First-principles data

CaHfNb2O8 [No. 119] by r2SCAN -> harmonic average of the effective mass of holes over crystal directions 1.603 m₀, median energy of optical transitions 8.376 eV
RbScI4O12 [No. 5] by r2SCAN (remark: doubtful) -> harmonic average of the effective mass of holes over crystal directions 3.171 m₀
SrCu2O2 [No. 141], +1.5% [110] uniaxial strain by PBEsol -> harmonic average of the effective mass of holes over crystal directions 0.707 m₀, strain energy 0.503 meV/atom, uniaxial stress σ (positive in tension) 0.862 GPa
SrCaPb2S4 [No. 74] by r2SCAN (remark: doubtful) -> harmonic average of the effective mass of holes over crystal directions 0.590 m₀
CdMnS2 [No. 8], biaxially strained by -1% in the (100) plane by PBEsol (remark: doubtful) -> harmonic average of the effective mass of holes over crystal directions 0.844 m₀
La2GeCl2 [No. 166], +2.4% biaxial strain in (0001), no Poisson relaxation by r2SCAN+D3(BJ) -> harmonic average of the effective mass of holes over crystal directions 0.910 m₀, strain energy 10.31 meV/atom, mean biaxial stress (tension positive) 2.297 GPa
H2CdF4 [No. 12], at p = 2.5 GPa by LDA -> harmonic average of the effective mass of holes over crystal directions 2.586 m₀
C3H5AuIN [No. 11] by rVV10 (remark: doubtful) -> harmonic average of the effective mass of holes over crystal directions 1.732 m₀
SnPb2TeO4Br2 [Amm2], -2.4% biaxial strain in the (100) plane by r2SCAN+SOC -> harmonic average of the effective mass of holes over crystal directions 1.004 m₀, strain energy 7.506 meV/atom, mean biaxial stress (tension positive) -2.608 GPa
MgB4 [Pnma], -1.2% biaxial strain in the (100) plane by r2SCAN -> harmonic average of the effective mass of holes over crystal directions 0.200 m₀, strain energy 3.103 meV/atom, mean biaxial stress (tension positive) -4.635 GPa
wurtzite GaAs [P63mc], -3% biaxial strain in the (11-20) plane by TASK -> harmonic average of the effective mass of holes over crystal directions 0.215 m₀ [observed: unstrained GaAs (F-43m): hole mass = 0.45 m_e (300 K)]
brookite TiO2, biaxially strained by +1.5% in the (001) plane by r2SCAN -> harmonic average of the effective mass of holes over crystal directions 1.575 m₀, strain energy 4.629 meV/atom, mean biaxial stress (tension positive) 4.845 GPa [observed: unstrained TiO2 (anatase, I41/amd): hole mass = 0.8 m_e (298 K)]
Li4CuCl5 [R3m] by MGGAC -> harmonic average of the effective mass of holes over crystal directions 2.241 m₀
monoclinic Ba2BiSbO6 by PBEsol -> harmonic average of the effective mass of holes over crystal directions 0.835 m₀
triclinic tetrathiafulvalene (C6H4S4), at p = 1.5 GPa by PBEsol+D3 -> harmonic average of the effective mass of holes over crystal directions 2.330 m₀
Ge2MgS2Te [No. 164] by PBEsol -> harmonic average of the effective mass of holes over crystal directions 0.662 m₀